Simulation summary

Calculations on the uncharged aqueous species [Zn(C₃H₂O₄)(H₂O)₄] (octahedral, singlet, ligand bound by 2 carboxyl O; ligand, in any protonation state: malonate) with B3LYP-D4/C-PCM with no outer waters yield a min. Zn–O bond length (ligand carboxyl O) of 2.034 Å, a largest distance from Zn to a coordinated carboxyl O atom of 2.040 Å, a shortest Zn–O(aqua) bond length of 2.155 Å and a maximum Zn–O distance to coordinated water of 2.190 Å.
With LDA, we obtain for monoclinic (P21/c) Hf0.5Zr0.5O2 with Ga on 18.8% of the cation sites and compensating vacancies on 4.69% of the O sites (stress-free, one quasi-random Hf13Zr13Ga6O61 cell) (remark: not checked against measurements) a shortest lattice parameter of the pseudocubic cell of 5.041 Å, a bpc (apc ≤ bpc ≤ cpc) of 5.088 Å and a largest pseudocubic lattice parameter of 5.216 Å.
Calculations on the gas-phase reaction NHNH → NHN + H with r²SCAN+rVV10//PBE0-D3(BJ) (remark: not checked against measurements) yield a ΔHr(T = 298 K) of 243.4 kJ/mol.
With r2SCAN, we obtain for interstitial Si in β-Si₃N₄ (P6₃/m, No. 176) (spin state with total moment 0 μB for defect charge -2 and 1 μB for defect charge -3) (remark: a lower electronic state was found; one vibration describes it poorly; such values missed their lab check) a Huang–Rhys factor in charge state -2, starting from the geometry of charge state -3 of 33, an effective phonon energy ħΩ in charge state -2, along the -2/-3 configuration coordinate of 38 meV, an effective phonon energy ħΩ in charge state -3, along the -2/-3 configuration coordinate of 44 meV and a full width at half maximum of the emission band at 0 K for hole capture at charge -3 of 0.40 eV.
Calculations on the aqueous equilibrium [Cd(H2PO4)(H2O)5]⁺ ⇌ [Cd(HPO4)(H2O)5] + H⁺ (ligand, in any protonation state: phosphate) with PBE0-D3(BJ)/SMD//B3LYP-D4 with 12 explicit outer waters (remark: the same calculation in ωB97M-V/SMD missed its lab check; the method's mean absolute error on like measurements is 2.2 log units) yield a pKa value at 25 °C of 4.1.
With r²SCAN-D4//ωB97X-D3(BJ), we obtain for the gas-phase dissociative electron attachment e⁻ + TaCl(NMe2) → Ta(NMe2) + Cl⁻ (remark: not checked against measurements; a ground state's spin is unsure) a thermodynamic energy threshold E_thr at 0 K of 1.61 eV.
Calculations on the gas-phase reaction Ge(hmds)2 + NH3 → Ge(NH2)(hmds) + SiMe3(NHSiMe3) (hmds: bis(trimethylsilyl)amido) with transition-state theory on r²SCAN-D4//PBE0-D3(BJ) (remark: not checked against measurements; the barrier from the reactants' complex may be much higher) yield a log10(k′/s⁻¹), with k′ the pseudo-first-order rate constant at 100 Pa co-reactant and 200 °C of -0.2, a log10(k′/s⁻¹), with k′ the pseudo-first-order rate constant at 100 Pa co-reactant and 300 °C of 0.1 and a log10(k′/s⁻¹), with k′ the pseudo-first-order rate constant at 100 Pa co-reactant and 400 °C of 0.4.
Calculations on an O atom (bonded to 1 In and 3 Zn; 2.72 Å from the defect) at an O vacancy (charge +2; the missing O was bonded to 1 In and 3 Zn; nearest metals Zn at 2.1 Å, In at 2.2 Å, Zn at 2.3 Å, Zn at 2.4 Å and In at 3.4 Å) in amorphous In-Zn oxide (In:Zn = 1:3) with r2SCAN (remark: such values missed their lab check; a learned potential made the glass; includes a lasting rearrangement of the glass) yield a ¹⁷O quadrupole coupling constant (C_Q) of 3.50 MHz and an EFG asymmetry parameter η of 0.33.